Computed values

With LAK on r2SCAN geometries, we obtain for an O atom (bonded to 1 In and 2 Ga; 3.20 Å from the defect) at an O vacancy (charge 0; the missing O was bonded to 3 In and 1 Ga; nearest metals Ga at 1.4 Å, In at 1.9 Å, In at 2.2 Å, In at 2.6 Å and Ga at 3.4 Å) in amorphous InGaZnO₄ (a-InGaZnO₄) (remark: such values missed their lab check; a learned potential made the glass) a quadrupole coupling C_Q of ¹⁷O of 2.65 MHz.